Computed values

* OH adsorbate on a clean TiO2(101) substrate (anatase phase), non-dissociative adsorption, θ = 0.86 nm⁻²: r2SCAN+rVV10 (remark: not checked against measurements) E_ad (negative values indicate attraction to the surface) -0.92 eV
* cubic Au in Fm-3m, unsupported (110) film with a thickness of 1.75 nm, made, 12 atomic layers thick, [1-10] transport direction, T = 300 K: PBEsol on rescaled r2SCAN geometries (remark: not checked against measurements) G_ball/W (ΔE_F = -0.2 eV) 20.2 G₀/nm, G_ball/W (ΔE_F = -0.1 eV) 21.1 G₀/nm, G_ball/W (ΔE_F = +0.1 eV) 21.4 G₀/nm, G_ball/W (ΔE_F = +0.2 eV) 21.2 G₀/nm
* otherwise H-passivated (110) surface of Si, band of the antisymmetric Si-H stretch of SiH3 bonded to Si (2 modes per cell) at the reacting site before the step Si2H5* → SiH* + SiH4(g) (at two bonded surface atoms (Si-Si2H5 and Si-H)), A_cell = 1.3 nm²: rev-vdW-DF2 intensity-weighted centroid of the harmonic frequencies 2148 cm-1
* orthorhombic LuTe3 in Cmcm, r2SCAN-relaxed structure, a < c < b: PBEsol + Boltzmann transport with a constant mean free path (remark: not checked against measurements; without dispersion, so weakly bound layers or chains may lie too far apart) three-axis-averaged transverse orbital Δρ/ρ(0) at Bℓ = 100 T nm (ℓ the mean free path) 1.4 %, three-axis-averaged transverse orbital Δρ/ρ(0) at Bℓ = 1000 T nm (ℓ the mean free path) 76 %, orbital magnetoresistance with field parallel to current (average of three axes, B times mean free path = 100 T nm) 0.88 %, orbital magnetoresistance with field parallel to current (average of three axes, B times mean free path = 1000 T nm) 17 %
* gaseous Rh(iPr-amd)(CO), name: carbonyl(N,N'-diisopropylacetamidinato)rhodium: ωB97X-D3(BJ) ZPE correction 6.928 eV
* wurtzite GaN in P6_3mc, Pb on the Ga site, q = +1: DFT (PBEsol) (remark: from a small supercell, whose images affect the defect strongly) Pb self-force constant along the softest principal axis 20.6 eV/Å², middle eigenvalue of the on-site force-constant matrix of Pb 21.7 eV/Å², Pb self-force constant along the stiffest principal axis 21.7 eV/Å²
* monoclinic ZrO2 in P21/c, Os on Zr's site, net spin 1 μB at charge -1 and 0 μB at charge -2: DD-r2SCAN mass-weighted structural difference ΔQ = (Σ m_i ΔR_i²)^½ between charge states -1 and -2 3.89 amu^½ Å, largest atomic displacement between the -1 and -2 charge states 0.24 Å
* α-cristobalite SiO2(101) slab bearing 4.9 single silanols (≡Si-OH) per square nanometer of surface, band of the symmetric C-H stretch of CH3 bonded to Si (one mode per cell) at the reacting site after the step O-H* + SiMe2(NMe2)2 → O-SiMe(NMe2)2* + CH4, A_cell = 1.6 nm²: r2SCAN+rVV10 (remark: the product may have lower forms) average length of the stretching bonds 1.095 Å, interatomic force constant along the bond axis, from the Cartesian Hessian 30.0 eV/Å²
* H3PO4-mediated hydrolytic scission of the Si–O bond in aqueous Si(OH)3-OAl(OH)2(H2O) (a molecular model of aluminum silicate), explicit solvation by 3 further H2O, 1 mol dm⁻³ etchant, associative mechanism as an alternative to the lowest route found: r2SCAN-D4/SMD//B3LYP-D4 (remark: this method missed its lab check; the metal has fewer neighbors than in many solids, so may react far more easily than its film; the metal may hold too few waters; forms with a further bridge, which can be much lower, were left out) Δ‡G at 25 °C (greatest increase from the reactants or any preceding local minimum) 78.5 kJ mol⁻¹
* amorphous Si3N4 with 4.3 NH2 and 4.3 NH per nm², etch step (*N)3Si(NH2) + H2O(g) → (*N)3Si(OH) + NH3(g) (H2O replacing NH2), at the Si that starts bonded to N at 1.73, N at 1.73, N at 1.79 and N at 1.79 Å, whose 1.73 Å bond breaks, 1.16 nm² cell: rev-vdW-DF2//r2SCAN+rVV10 (remark: not checked against measurements; its edge-sharing tetrahedra may be unusually reactive; one patch of a glass that a learned potential made; one site of one small amorphous model; the surface is metastable, as it has a lower form) energy of the separated products relative to the separated reactants -0.53 eV, E(adsorbed products) − E(separated reactants) -0.83 eV, E_des of the gaseous product 0.31 eV
* gas-phase reaction Al(CH3CH(CH3)O)(CH3)2 + Si(OH)2(OSiH3)2 → Al(OSi(OH)(OSiH3)2)(CH3CH(CH3)O)(CH3) + CH4, second reactant: a molecular model of a geminal silanol; surface modeled: silica: PW6B95-D3(BJ)//ωB97X-D3(BJ) (remark: not checked against measurements) activation enthalpy at 298 K relative to the separated reactants on the singlet surface -46.2 kJ mol⁻¹
* tetragonal HfSiO4 in I4_1/amd, complex formed by H in an interstitial position and N on the O site, charge +1, spin 1/2, about C1 symmetry, nucleus: O with 1 Si at 1.61 Å and 2 Hf at 2.18 to 2.26 Å, 2.54 Å from the atom with the most spin: PBEsol on HSE06 geometries (remark: this charge is never the stable one) a_iso(¹⁷O) -4.91 MHz, ¹⁷O anisotropic HFCC A_aniso (A∥ = A_iso + 2A_aniso) -8.71 MHz, ¹⁷O NQCC 3.21 MHz, spin density integrated over the atom's Voronoi cell 0.052 electrons
* Mn at the Σ3 (111)[1-10] symmetric tilt grain boundary in bcc Mo, replacing Mo, 1.45 solute atoms per nm²: PBEsol + Landauer transport (remark: the same calculation in r2SCAN missed its lab check on pure metals' clean boundaries; what a magnetic solute adds depends strongly on the functional; the functionals differ on the solute's moment; may not be converged; its magnetic state is unsure) excess specific resistance relative to the clean boundary -0.002 fΩ m², areal resistance 0.770 fΩ m², mean probability of electron backscattering at the interface 49.1 %, Landauer conductance divided by cross-sectional area 0.6374 ×10¹⁵ S/m²
* orthorhombic PtCaSi in Pnma, r2SCAN-relaxed structure, b < a < c: hybrid DFT (HSE06) product of bulk resistivity and electron mean free path for current along a, with constant mean free path 21.7 ×10⁻¹⁶ Ω m², ρ₀λ product along b (constant mean free path approximation) 12.5 ×10⁻¹⁶ Ω m², ρ₀λ product along c (constant mean free path approximation) 16.4 ×10⁻¹⁶ Ω m², ρ×λ figure of merit (constant mean free path, from the isotropic average of the conductivity tensor) 16.0 ×10⁻¹⁶ Ω m²
* freestanding (110)-oriented tetragonal HfO2 (P42/nmc) thin film with a thickness of 6 cation layers, Miller indices referred to a 3.6 × 3.6 × 5.2 Å cell, NH substituted for O, 2 per 26 Å² surface cell on each side: r2SCAN+rVV10 (remark: not checked against measurements; it may have no barrier to the lower form; sensitive to the arrangement of H; only metastable) magnitude of the vacuum-level offset between the two faces 0.00 eV
* gaseous MoO2H⁻, triplet, anion of: hydridodioxomolybdenum: ωB97X-D3(BJ) stockholder (Hirshfeld) charge on Mo 0.34 e, Hirshfeld (stockholder) charge of each O atom -0.55 e, stockholder (Hirshfeld) charge on H -0.24 e, Hirshfeld spin on Mo 1.90, Hirshfeld spin population on each O atom 0.04, Hirshfeld spin on H 0.03
* Zr-substituted brookite TiO2 (5 Zr replacing Ti per 8 formula units), single quasirandom atomic arrangement, relaxed to σ_ij = 0: r2SCAN+rVV10 (remark: this method missed its lab check; these methods wrongly put other TiO2 phases below rutile; the brookite cell's phonons weren't tested) energy relative to rutile -17.9 meV per formula unit
* gaseous Si(vinyl)2⁺, doublet, cation of: divinylsilicon: ωB97X-D3(BJ) ZPE correction 2.327 eV
* CH2CH* → C2H2* + H* on the Si-terminated Mo5Si3(110) surface: harmonic transition-state theory on r2SCAN+rVV10//rev-vdW-DF2 (remark: the same calculation in rev-vdW-DF2 missed its lab check on barriers; the barrier may be too low, as DFT didn't follow the whole path) log10 of the rate constant of the forward reaction in s⁻¹ at 200 °C 6.6, log10 of the rate constant of the forward reaction in s⁻¹ at 300 °C 7.7, log10 of the rate constant of the forward reaction in s⁻¹ at 400 °C 8.4, log10 of the reverse rate constant in s⁻¹ at 300 °C, per site at unit coverages 2.9
* AlN(10-10), with one NH2 on each top Al and one H on each top N, band of the antisymmetric N-H stretch of hydrogen-bonded NH2 bonded to Al (one mode per cell) at the reacting site after the step N-H* + Hf(NMe2)4 → N-Hf(NMe2)3* + HNMe2, 0.9 nm² cell: r2SCAN+rVV10 (remark: the product may have lower forms) average length of the stretching bonds 1.014 Å
* h-BN-like Ga0.75Sc0.25N with 4.17% La substitution on the cation sublattice, layers constrained to be planar, no applied stress, one SQS realization with cell contents Ga34Sc12La2N48: HSE06 on r2SCAN+rVV10 geometries (remark: this method missed its lab check) calculated E_gap (counting any defect levels) 2.5 eV
* added Pd atom in a-Ta50Si20N30, geometry-optimized from the largest cavities, site average: PBEsol on r2SCAN geometries (remark: not checked against measurements; a learned potential made the glass; the glass settled further at some sites) dissolution energy relative to bulk Pd -0.26 eV
* amorphous indium-gallium oxide (1:2 In:Ga), Ga atom (bonded to 5 O; 3.83 Å from the defect) at an O vacancy holding one H (charge -1; as H on metal; the missing O was bonded to 4 In; nearest metals In at 2.0 Å, In at 2.1 Å, In at 2.2 Å, In at 2.8 Å and Ga at 3.3 Å): LAK on r2SCAN geometries (remark: such values missed their lab check; a learned potential made the glass; metals trap two of the electrons, and in HSE06 such forms are almost never as stable as charge +1; the sign means little, as η is near 1) C_Q (e²qQ/h) of ⁷¹Ga -8.8 MHz
* added Ir atom in a-W4N, geometry-optimized from the largest cavities, site average: PBEsol on r2SCAN geometries (remark: the same calculation in r2SCAN missed its lab check; a learned potential made the glass; single hops understate the barrier to diffusion) lowest hopping barrier (single jump) 1.94 eV, saddle-point solution energy of the lowest-barrier hop vs. bulk Ir 2.01 eV